First-principles data

Crystal & Space group & System & Functional & Remark & Result \\
\hline
elementary step CCHCCO* + * → CCHC* + CO* on Ru(10-15) & - & - & r²SCAN+rVV10//rev-vdW-DF2 & the same calculation in rev-vdW-DF2 missed its lab check & activation barrier from the adsorbed reactant 0.41 eV \\
fcc Rh(111) / melt-quenched TaN (≈ 5 Å) / fcc Rh(111) trilayer & - & mean of 3 small samples, listed from the bottom up, close-packed rows parallel, the two leads aligned & DFT-r2SCAN & this method missed its lab check; a learned potential made the glass; it has moments that may be an artifact & rigid work of separation (at the weakest rigid cut) 3.71 J/m²; relaxed work of separation (at the weakest rigid cut) 3.40 J/m² \\
the gas-phase ion-pair formation e⁻ + SnF2(NH2) → SnF(NH2)⁺ + F⁻ + e⁻ & - & - & PBE0-D3(BJ)//ωB97X-D3(BJ) & not checked against measurements & thermochemical threshold energy at 0 K 8.69 eV \\
Mo & Im-3m & F interstitial at a ⟨100⟩ edge dislocation, Burgers vector b = ⟨100⟩, ξ = ⟨011⟩, glide on (011), linear defect density of 1 per 8.9 Å & r²SCAN on PBEsol geometries & this method missed its lab check in other metals & binding energy to the dislocation (positive if they attract) 4.13 eV \\
the gas-phase ion-pair formation e⁻ + InMe(tBu) → In(tBu)⁺ + CH3⁻ + e⁻ & - & - & PBE0-D3(BJ)//ωB97X-D3(BJ) & not checked against measurements & thermochemical threshold energy at 0 K 7.53 eV \\
the gas-phase dissociation SnH3(tBu)⁻ → SnH2(tBu) + H⁻ & - & - & ωB97M-V//ωB97X-D3(BJ) & not checked against measurements; the ion is at best metastable & dissociation energy at 0 K 2.01 eV \\
aq. HO$_{2}$⁻ oxidation of SiH(OH)$_{2}$-GeH$_{3}$ (Si-Ge bond, cluster model for SiGe) & - & alternative path (not the lowest found) via multi-step oxidation, 3 extra explicit waters, 1 M etchant & r²SCAN-D4/SMD//B3LYP-D4 & this method missed its lab check; ωB97M-V's barriers for Ge and SiGe are far above those from measured etch rates & Gibbs energy barrier at 25 °C (largest rise from the reactants or any minimum reached first) 41.5 kJ/mol \\
amorphous In-Ga-Zn oxide (In:Ga:Zn = 3:1:2) & - & O atom (bonded to 3 In at 2.03 to 2.20 Å), defect-free, quenched sample 6 & DFT-r2SCAN & such values missed their lab check; a learned potential made the glass & quadrupole coupling C_Q of ¹⁷O 3.01 MHz; field-gradient asymmetry η 0.73 \\
amorphous multicomponent oxide with In, Ga and Zn cations in a mole ratio of 5:1:3 & - & O atom (bonded to 2 In and 2 Zn; 3.30 Å from the defect) at an O vacancy (charge +2; the missing O was bonded to 2 In and 1 Zn; nearest metals Zn at 2.2 Å, In at 2.3 Å, In at 2.7 Å, Zn at 3.2 Å and In at 3.3 Å) & HSE06 on r²SCAN geometries & such values missed their lab check; a learned potential made the glass & quadrupole coupling C_Q of ¹⁷O 5.54 MHz \\
silicon–oxygen bond hydrolysis by H2O(l) in hydrogen silsesquioxane modeled as the SiH$_{2}$(OH)–OSiH$_{3}$ cluster & - & pure water, 3 explicit water molecules added, via the associative pathway & r²SCAN-D4/SMD//B3LYP-D4 & this method missed its lab check & Gibbs energy barrier at 25 °C (largest rise from the reactants or any minimum reached first) 70.2 kJ/mol; log10 of the Eyring rate per bond in s⁻¹ (25 °C, in pure water) 0.5 \\
gas-phase reaction ZnEt2(NHMe2) → ZnEt2 + HNMe2 & - & - & a collision-limit estimate on CCSD(T)//PBE0-D3(BJ) & not checked against measurements & log10 of an upper bound on the high-pressure rate constant in s⁻¹ (200 °C) 13.0 \\
H impurity in a Σ3 [1-10](112) symmetric tilt boundary of FCC Rh & - & segregant areal density 1.41 nm^-2 & DFT-r2SCAN & this method missed its lab check & segregation energy from its most stable site in bulk Rh (negative if bound) (most stable site) -0.29 eV \\
bare, unpassivated (110) RuAl & - & surface Al atom (bonded to 6 Ru and 3 Al, and to Cl of the adsorbate; level with the adsorbate-free surface's top heavy atom) beside reacted SiHCl3 (split into Cl2Si (on Ru), H (on Ru) and Cl (on Al and Ru)), adsorbed at an areal density of 1.00/nm² & PBEsol ΔSCF on r²SCAN+rVV10 geometries & its lab check passed, but had no case like this; other products may be lower & core-level Al 2p3/2 binding-energy shift (relative to the substrate's own line) 0.64 eV \\
reaction SiH3OC(CH3)(CHC(CH3)(O))* → acac* + SiH3* on Sc/Si-terminated ScSi(010) (axes c < a < b) & - & acac: acetylacetonate & r²SCAN+rVV10//rev-vdW-DF2 & not checked against measurements; the program warned about an electronic state; a lower, chelated state may have been missed & reaction energy (each species adsorbed separately) -0.48 eV \\
zinc blende AlN with O on 6.25% of the anion sites and compensating vacancies on 2.08% of the cation sites & - & stress-free, Al47N45O3 cell & HSE06 on r²SCAN+rVV10 geometries & not checked against measurements & highest filled level relative to the wurtzite phase's (aligned at the anions) 0.09 eV; lowest empty level relative to the wurtzite phase's (aligned at the anions) -1.08 eV \\
InGaZnO$_{4}$ (amorphous, low density, 5.24 g/cm³) & - & O atom (bonded to 2 Ga and 2 Zn; 2.83 Å from the defect) at an O vacancy holding two H (charge 0; as two H on metals; the missing O was bonded to 2 Ga and 1 Zn; nearest metals Zn at 1.7 Å, Ga at 2.0 Å, Ga at 2.7 Å, Zn at 2.8 Å and Zn at 3.5 Å) & DFT-r2SCAN & not checked against measurements; a learned potential made the glass; includes a lasting rearrangement of the glass; with the core hole its sign may differ & initial-state O 1s binding-energy shift (relative to its element's mean in the defect-free film) 0.77 eV; initial-state O 1s binding-energy shift (relative to the same atom without the defect) 0.03 eV \\